[transition-state theory on r2SCAN+rVV10] bare W(110), reaction Mo(NMe2)4 → Mo(NMe2)3* + NMe2* (Mo(NMe2)4 = tetrakis(dimethylamido)molybdenum) at a full inhibitor layer of aniline (bound by aniline → C6H6N* + ½ H2; 2.7 per nm²), 1.48 nm² cell, gas at 10 Pa (remark: not checked against measurements; from a constrained structure, not a true saddle; its electronic state is in doubt; the final products' energy is unknown; with estimated vibrations): log10 of the net rate per site in s⁻¹, ignoring competing reactions (150 °C) = -45.3, log10 of the net rate per site in s⁻¹, ignoring competing reactions (250 °C) = -37.8, log10 of the net rate per site in s⁻¹, ignoring competing reactions (350 °C) = -32.7
[transition-state theory on optB88-vdW//r2SCAN+rVV10] clean Cu(111), reaction [C6H6N]* + TiBr4 → Br* + [C6H6N]TiBr3 at a full inhibitor layer of aniline (bound by aniline → C6H6N* + ½ H2; 5.4 per nm²), supercell area 1.48 nm², p_gas = 10 Pa (remark: not checked against measurements; a lower path may exist; from a constrained structure, not a true saddle; the final products' energy is unknown; with estimated vibrations): log10 of the net rate per site in s⁻¹, ignoring competing reactions (250 °C) = -54.4, log10 of the net rate per site in s⁻¹, ignoring competing reactions (400 °C) = -42.3, log10 of the net rate per site in s⁻¹, ignoring competing reactions (550 °C) = -34.6
[transition-state theory on rev-vdW-DF2//r2SCAN+rVV10] a-HfO2 slab with 6.7 surface OH per nm², reaction CoCp(CO)2 → Co(CO)2* + C5H5* (CoCp(CO)2 = dicarbonyl(cyclopentadienyl)cobalt), supercell area 1.19 nm², p_gas = 10 Pa (remark: this method missed its lab check on sticking probabilities; a lower path may exist; one patch of a glass that a learned potential made; the product can fall back, so it assumes a further step that takes 1 s; the saddle may be that of another motion; with estimated vibrations): log10 of the net rate per site in s⁻¹, ignoring competing reactions (150 °C) = -23.0, log10 of the net rate per site in s⁻¹, ignoring competing reactions (250 °C) = -21.3, log10 of the net rate per site in s⁻¹, ignoring competing reactions (350 °C) = -20.1, log10 of the net rate per site in s⁻¹, ignoring competing reactions (450 °C) = -19.2
[transition-state theory on optB88-vdW//r2SCAN+rVV10] clean Ru(0001), reaction TiBr4 → TiBr4* (between the inhibitors) at a full inhibitor layer of (dimethylamino)trimethylsilane (bound by SiMe3(NMe2) → SiC5H14N* + ½ H2; 1.9 per nm²), supercell area 1.57 nm², p_gas = 10 Pa (remark: not checked against measurements; from a constrained structure, not a true saddle; other bonds change too; the adsorbed precursor is ionized, so this holds only at about one per cell; the inhibitors move aside, over an unknown barrier; the product can fall back, so it assumes a further step that takes 1 s; the top may be a constrained point on the way into the layer; with estimated vibrations): log10 of the net rate per site in s⁻¹, ignoring competing reactions (250 °C) = 4.1, log10 of the net rate per site in s⁻¹, ignoring competing reactions (400 °C) = 2.9, log10 of the net rate per site in s⁻¹, ignoring competing reactions (550 °C) = 0.0
[transition-state theory on r2SCAN+rVV10] amorphous Al2O3 with 7.2 OH per nm², reaction Mo(CO)6 → Mo(CO)5* + CO at a full inhibitor layer of octylphosphonic acid (bound by OctPO3H2 → OctPO3H2*; 4.5 per nm²), less one molecule per cell,, 1.11 nm² cell, gas at 10 Pa (remark: not checked against measurements; a higher saddle may lie on the way; an unconfirmed saddle; one patch of a glass that a learned potential made; the reference layer relaxed to a lower form; the separated products may be too high; the slab has a lower form; with estimated vibrations): log10 of the net rate per site in s⁻¹, ignoring competing reactions (150 °C) = -22.6, log10 of the net rate per site in s⁻¹, ignoring competing reactions (250 °C) = -18.4, log10 of the net rate per site in s⁻¹, ignoring competing reactions (350 °C) = -15.4
[transition-state theory on optB88-vdW//r2SCAN+rVV10] bare TiN(100), reaction Ru(cymene)(chd) → Ru(chd)* + cymene* (Ru(cymene)(chd) = (1,3-cyclohexadiene)(p-cymene)ruthenium) at a full inhibitor layer of aniline (bound by aniline → C6H6N* + ½ H2; 4.5 per nm²), 1.78 nm² cell, gas at 10 Pa (remark: not checked against measurements; a surface atom is drawn up, over an unknown barrier; from a constrained structure, not a true saddle; its electronic state is in doubt; the final products' energy is unknown; with estimated vibrations): log10 of the net rate per site in s⁻¹, ignoring competing reactions (150 °C) = -63.7, log10 of the net rate per site in s⁻¹, ignoring competing reactions (250 °C) = -52.0, log10 of the net rate per site in s⁻¹, ignoring competing reactions (350 °C) = -44.0
[transition-state theory on HSE06-D3(BJ)//r2SCAN+rVV10] α-cristobalite SiO2(101) surface with 4.9 Si-H groups per nm², reaction Si-H* + HfCp(NMe2)3 → Si-NMe2* + HfH(C5H5)(NMe2)2 (HfCp(NMe2)3 = (cyclopentadienyl)tris(dimethylamido)hafnium), supercell area 1.63 nm², p_gas = 10 Pa (remark: r2SCAN+rVV10 missed its lab check on sticking probabilities): log10 of the net rate per site in s⁻¹, ignoring competing reactions (150 °C) = -4.8, log10 of the net rate per site in s⁻¹, ignoring competing reactions (250 °C) = -4.8, log10 of the net rate per site in s⁻¹, ignoring competing reactions (350 °C) = -4.7, log10 of the net rate per site in s⁻¹, ignoring competing reactions (450 °C) = -4.7
[transition-state theory on rev-vdW-DF2//r2SCAN+rVV10] clean Mo(110), reaction Al(iBu)3 → Al(iBu)2* + iBu* (Al(iBu)3 = triisobutylaluminium) at a full inhibitor layer of aniline (bound by aniline → C6H6N* + ½ H2; 2.6 per nm²), less one molecule per cell,, supercell area 1.54 nm², p_gas = 10 Pa (remark: not checked against measurements; the product can fall back, so it assumes a further step that takes 1 s; with estimated vibrations): log10 of the net rate per site in s⁻¹, ignoring competing reactions (150 °C) = 1.5, log10 of the net rate per site in s⁻¹, ignoring competing reactions (250 °C) = 0.0, log10 of the net rate per site in s⁻¹, ignoring competing reactions (350 °C) = -2.5
[transition-state theory on HSE06-D3(BJ)//r2SCAN+rVV10] amorphous Si3N4 surface with 4.3 F atoms and 4.3 NH groups per nm², reaction N-H* + Ru(PhEt)(Et-chd) → N-Ru(PhEt)(Et-chd·H)* (Ru(PhEt)(Et-chd) = (1-ethyl-1,4-cyclohexadiene)(ethylbenzene)ruthenium), supercell area 1.16 nm², p_gas = 10 Pa (remark: r2SCAN+rVV10 missed its lab check on sticking probabilities; a lower path may exist; crowded by its periodic images; its edge-sharing tetrahedra may be unusually reactive; one patch of a glass that a learned potential made; the path runs on past a lower product; the product can fall back, so it assumes a further step that takes 1 s; the saddle may be that of another motion; the slab has a lower form; with estimated vibrations): log10 of the net rate per site in s⁻¹, ignoring competing reactions (150 °C) = -19.0, log10 of the net rate per site in s⁻¹, ignoring competing reactions (250 °C) = -18.4, log10 of the net rate per site in s⁻¹, ignoring competing reactions (350 °C) = -17.9, log10 of the net rate per site in s⁻¹, ignoring competing reactions (450 °C) = -17.6
[transition-state theory on r2SCAN+rVV10] OH-terminated a-WO3 (4.1 OH/nm²) as a model for tungsten native oxide, reaction C5H13O3Si* + H* → C5H14O3Si at a full inhibitor layer of trimethoxy(propyl)silane (bound by Si(nPr)(OMe)3 + H* → SiC5H13O2* + CH4O; 2.0 per nm²), slab cell with a surface area of 1.46 nm² (remark: this method missed its lab check on layers' densities and losses; one patch of a glass that a learned potential made; other bonds change too; the reference surface relaxed to a lower form): log10 of the net rate per site in s⁻¹, ignoring competing reactions (150 °C) = -9.8, log10 of the net rate per site in s⁻¹, ignoring competing reactions (250 °C) = -5.5, log10 of the net rate per site in s⁻¹, ignoring competing reactions (350 °C) = -2.6, log10 of the net rate per site in s⁻¹, ignoring competing reactions (450 °C) = -0.4
[transition-state theory on r2SCAN+rVV10] H–Si(110) (every top-layer Si singly H-terminated), reaction Si-H* + Si3H8 → Si-SiH3* + SiH3(SiH3), supercell area 1.25 nm², p_gas = 10 Pa (remark: this method missed its lab check on sticking probabilities): log10 of the net rate per site in s⁻¹, ignoring competing reactions (150 °C) = -24.9, log10 of the net rate per site in s⁻¹, ignoring competing reactions (250 °C) = -20.2, log10 of the net rate per site in s⁻¹, ignoring competing reactions (350 °C) = -17.0, log10 of the net rate per site in s⁻¹, ignoring competing reactions (450 °C) = -14.7
[transition-state theory on optB88-vdW//r2SCAN+rVV10] GaN(0001) with a mixed 3:1 OH:H2O termination, one group on every top Ga atom, reaction Ru(tmm)(CO)3 → Ru(tmm)(CO)2* + CO (Ru(tmm)(CO)3 = tricarbonyl(trimethylenemethane)ruthenium), supercell area 1.05 nm², p_gas = 10 Pa (remark: r2SCAN+rVV10 missed its lab check on sticking probabilities; the polar slab has an unscreened field; the slab has a lower form): log10 of the net rate per site in s⁻¹, ignoring competing reactions (150 °C) = -12.7, log10 of the net rate per site in s⁻¹, ignoring competing reactions (250 °C) = -10.3, log10 of the net rate per site in s⁻¹, ignoring competing reactions (350 °C) = -8.6, log10 of the net rate per site in s⁻¹, ignoring competing reactions (450 °C) = -7.4
[transition-state theory on HSE06-D3(BJ)//r2SCAN+rVV10] amorphous TiO2 at 4.1 OH·nm⁻² bearing the O-Ru(EtCp)* species left when Ru(EtCp)(NC4H4) reacts with O-H* and loses its pyrrolyl ligand as pyrrole, reaction Ru(EtCp)* + H2 → RuH* + EtCpH, supercell area 1.46 nm², p_gas = 10 Pa (remark: not checked against measurements; from a constrained structure, not a true saddle; one patch of a glass that a learned potential made; with estimated vibrations): log10 of the net rate per site in s⁻¹, ignoring competing reactions (150 °C) = -18.9, log10 of the net rate per site in s⁻¹, ignoring competing reactions (250 °C) = -13.7, log10 of the net rate per site in s⁻¹, ignoring competing reactions (350 °C) = -10.3, log10 of the net rate per site in s⁻¹, ignoring competing reactions (450 °C) = -7.8
[transition-state theory on optB88-vdW//r2SCAN+rVV10] amorphous MoO3 with 4.1 OH per nm² (a model of molybdenum's native oxide), carrying the product of O-H* + Ru(C6H6)(chd) → O-Ru(C6H6)(chd·H)*, reaction Ru(C6H6)(chd·H)* + H2 → RuH(C6H6)* + chd·H2, supercell area 1.46 nm², p_gas = 10 Pa (remark: not checked against measurements; a lower path may exist; one patch of a glass that a learned potential made; the precursor's own reaction is doubtful; with estimated vibrations): log10 of the net rate per site in s⁻¹, ignoring competing reactions (150 °C) = -16.4, log10 of the net rate per site in s⁻¹, ignoring competing reactions (250 °C) = -12.3, log10 of the net rate per site in s⁻¹, ignoring competing reactions (350 °C) = -9.8, log10 of the net rate per site in s⁻¹, ignoring competing reactions (450 °C) = -8.1